MS0 gives a La(W) center in WAl₁₂ [Im-3] (on 1 of 4 sublattice sites) a density of states within about 0.4 eV of the Fermi level of 0.389 states/eV per atom.

r²SCAN gives a S(O) center in 2H-ScCuO₂ (on 1 of 16 sublattice sites) a lattice constant a of 3.245 Å, a lattice constant c of 11.37 Å, a mean distance from the doped site to its nearest neighbour of 2.108 Å and a change in volume per atom of 1.744 %.

GGA-PBEsol predicts that ordered Zn₀.₆₂₅Cd₀.₃₇₅Te [P1] has a formation energy of -0.3 eV per atom.

optPBE-vdW predicts that a (110) film of TaNbWMo (about 9 Å thick) has a theoretical band gap of 0.0 eV.